Computed values

At the r2SCAN meta-GGA level, H located at the Σ5 (001) twist grain boundary of fcc Cu (one solute atom per 0.64 nm²) (remark: not checked against measurements) shows a free surface segregation energy E_seg (bulk Cu interstitial reference, most stable site on either fracture surface, exothermic negative) of -0.67 eV.